Task: estimate the PBE0-D3(BJ)//ωB97X-D3(BJ) result for the reaction PtOCl2(g) + e⁻ → PtOCl⁺(g) + Cl⁻(g) + e⁻ (remark: not checked against measurements; a ground state's spin is unsure).
Answer: thermochemical onset at 0 K 9.14 eV

Task: estimate the ωB97M-V//ωB97X-D3(BJ) result for the gas-phase dissociative electron attachment e⁻ + SiCl(NMe2)2 → Si(NMe2)2 + Cl⁻ (remark: not checked against measurements).
Answer: thermochemical onset at 0 K -0.78 eV

Q: What does r2SCAN-D4//ωB97X-D3(BJ) give for the gas-phase dissociative electron attachment e⁻ + TiCpBr → TiCp + Br⁻ (remark: not checked against measurements; a ground state's spin is unsure)?
A: The thermochemical onset at 0 K is 1.59 eV.

Q: What does B2GP-PLYP-D3(BJ)//ωB97X-D3(BJ) give for the gas-phase dissociative electron attachment e⁻ + CoCp(CNMe) → CoCp⁻ + CNMe (CNMe: methyl isocyanide) (remark: not checked against measurements; a structure keeps a stray imaginary mode)?
A: The thermochemical onset at 0 K is 1.45 eV.

Task: estimate the r2SCAN-D4//ωB97X-D3(BJ) result for the reaction CCl3O(g) + e⁻ → COCl2⁺(g) + Cl(g) + 2e⁻ (parent molecule: trichloromethoxy radical) (remark: not checked against measurements).
Answer: thermochemical onset at 0 K 10.64 eV

Task: estimate the CCSD(T)//ωB97X-D3(BJ) result for the gas-phase dipolar dissociation e⁻ + CdS → Cd⁺ + S⁻ + e⁻ (remark: not checked against measurements).
Answer: thermochemical onset at 0 K 7.92 eV

Q: What does PBE0-D3(BJ)//ωB97X-D3(BJ) give for ion-pair dissociation of gaseous As(OH) into As⁺ and OH⁻ by electron impact (remark: not checked against measurements; an atom's spin-orbit lowering may be too small)?
A: The thermochemical onset at 0 K is 11.44 eV.

Task: estimate the B2GP-PLYP-D3(BJ)//ωB97X-D3(BJ) result for the gas-phase dissociative ionization e⁻ + SnCl4(NCMe) → SnCl3(NCMe) + Cl⁺ + 2 e⁻ (NCMe: acetonitrile) (remark: not checked against measurements).
Answer: thermochemical onset at 0 K 16.29 eV